Simulation summary

[r2SCAN] orthorhombic Ga1 Ge3 Ti2 [Amm2], (110)-oriented surface, 7.7 Å film: work function = 4.3 eV
[PBEsol] tetragonal ordered Sr0.5Ca2.5Mg2 [P4/mmm], (110)-oriented surface, 11.1 Å film: density of states within about 0.2 eV of the Fermi level = 1.109 states/eV per atom
[PBEsol] tetragonal Cu2 Pd1 Sc2 [I4/mmm], (110)-oriented surface, 11.6 Å film: surface energy = 1.4 J/m²
[EV93] orthorhombic Fe2 Pt3 [Fdd2], neutral missing platinum atom (site 2 of 2), 30-atom cell: density of states within about 0.4 eV of the Fermi level = 0.792 states/eV per atom, spin polarisation near the Fermi level = -54.79 %, net spin moment of the cell = 43.96 μB, largest spin moment on one atom = 3.178 μB
[vdW-DF-cx] triclinic ordered BaSb0.75As0.25 [P1]: theoretical band gap = 0.0 eV
[vdW-DF-cx] tetragonal In2 Ir2 La1 [I4/mmm], (100)-oriented surface, 4.3 Å film (remark: doubtful: it includes the strain energy of another functional's geometry): surface energy = 1.4 J/m²
[HSE06] Co2NiAl [I-4m2], (100) surface, 3.6 Å film: magnetic moment = 1.2 μB per atom
[GAM] Mn3Au4 [I4/mmm], (110) surface, 9.3 Å film (remark: not the ground state): work function = 4.4 eV
[r2SCAN] rhombohedral C1 Cr1 N4 Ti4 [R-3m], neutral titanium-on-chromium antisite defect, 40-atom cell: density of states within about 0.4 eV of the Fermi level = 0.378 states/eV per atom, spin polarisation near the Fermi level = -4.05 %, net spin moment of the cell = 5.684 μB, largest spin moment on one atom = 2.312 μB
[PBEsol] Sn5Ge9Si2 [Cm], neutral Sn vacancy (site 5 of 5), 48-atom cell, from the pure elements (remark: doubtful: it relaxed to a cell whose proportions differ from the given one's by over 8%): formation energy = 1.9 eV
[PET-MAD-S 1.6 (machine-learned potential)] WMo2O6 [P42/mnm], (100) surface, 4.9 Å film: surface energy = 1.6 J/m²
[HSE06] monoclinic ordered Sn0.2Ge0.8S0.4Te0.6 [Cm], substitutional oxygen on the sulfur site (3-fold site), 1 in 6: mean distance from the doped site to its 3 nearest neighbours = 1.976 Å
[SOGGA] L12 NbRu3 [Pm-3m]: density of states within about 0.2 eV of the Fermi level = 1.092 states/eV per atom, mean Fermi velocity = 4.857 10⁵ m/s
[PBEsol] tetragonal Ba1 In3 Pt1 [P4/nmm], (100)-oriented surface, 9.6 Å film: work function = 3.6 eV
[r2SCAN] orthorhombic ordered Rb0.5K0.5Au [Amm2]: volume = 34 Å³ per atom
[vdW-DF2] monoclinic Br4 K2 Zn1 [P21/m]: theoretical widest gap near the Fermi level = 3.371 eV, theoretical gap between filled and empty levels = 3.371 eV
[GW (G0W0@r2SCAN)] Zr2N2O [Immm], V substituting for Zr, under +3% of biaxial strain in the (100) plane (on the ordered crystal's own axes), 10% V: theoretical gap between filled and empty levels = 1.464 eV
[HSE06] rhombohedral Fe9 La1 Y2 [R-3m], neutral missing iron atom (site 1 of 3), 36-atom cell, from the pure elements (remark: doubtful: it includes the strain energy of another functional's geometry): formation energy = 1.6 eV
[HSE06] ScCuSe2 [P3m1], (11-20) surface, 3.9 Å film: ionization energy = 5.9 eV
[r2SCAN] monoclinic Au2 Co1 Pd1 Sn4 [C2/m], (010)-oriented surface, 8.3 Å film: work function = 4.6 eV
[DD-RSH-CAM+SOC] tetragonal ordered Ba0.5Sr0.5WO4 [I-4m2]: theoretical widest gap near the Fermi level = 8.492 eV, theoretical gap between filled and empty levels = 8.492 eV
[HSE03] hexagonal Cu2 Hf1 [P6/mmm], (11-20)-oriented surface, 12.7 Å film: density of states within about 0.2 eV of the Fermi level = 0.504 states/eV per atom
[PBEsol] Al1 Pt2 Ti1, (110) slab, about 8 Å thick, with Sn for the outermost Al: mean distance to the nearest neighbour = 2.641 Å, height between the outermost atoms = 7.129 Å, distance from a replaced site to the nearest atom of the rest of the film = 2.766 Å
[r2SCAN] tetragonal O5 Os2 P1 [I41/amd]: theoretical band gap = 0.0 eV